{"compound": "Mg2GaCr3S8", "space_group": "R-3m", "system": "at 300 K", "method": "DFT (r2SCAN)", "third-order anharmonic force in classically sampled thermal configurations as a percent of the harmonic force": 17, "percentage contribution of four-phonon processes to the scattering of heat-carrying phonons": 5, "percentage contribution of tunneling to thermal conductivity": 3}